The (100) surface of rock-salt BaO (Fm-3m) was studied in the study of adsorption in HSE06+D4 (starting from r2SCAN's structures), where its E_ads(F) from HSE06+D4 equals 0.575 eV.
Within the study of adsorption in HSE06+D4 (starting from r2SCAN's structures), the (011) surface plane of ordered Ba0.5Ca0.5O (#62) is found to have an E_ads(F) from HSE06+D4 of -0.457 eV.
Within the study of adsorption in HSE06+D4 (starting from r2SCAN's structures), the (001) surface plane of Sc2SrO4 (#63) is found to have an E_ads(F) from HSE06+D4 of -0.045 eV.
The (210) surface plane of pyrochlore-type Zr2La2O7 was studied in the study of adsorption in HSE06+D4 (starting from r2SCAN's structures), where its E_ads(F) from HSE06+D4 equals -0.659 eV.
Within the study of adsorption in HSE06+D4 (starting from r2SCAN's structures), the (100) surface of Ca3Zr2O7 (Cmc21) is found to have an E_ads(F) from HSE06+D4 of 0.609 eV.
Within the study of adsorption in HSE06+D4 (starting from r2SCAN's structures), the (001) surface of CaY2O4 (Pnma) is found to have an E_ads(F) from HSE06+D4 of 0.56 eV.
Within the study of adsorption in HSE06+D4 (starting from r2SCAN's structures), the (010) surface plane of Hf2Sr3O7 (#68) is found to have an E_ads(F) from HSE06+D4 of 0.844 eV.